Calculated properties

We ran PET-OMat-S+D3(BJ) (machine-learned potential) on rhombohedral ordered CaTe0.25Se0.75 (R-3m, #166) (remark: without LO-TO splitting) and found that its ω_max(Γ) is 256 cm-1.
We ran HSEsol on CoBiS (Pmn21) (remark: without LO-TO splitting) and found that its ω_max(Γ) is 356 cm-1.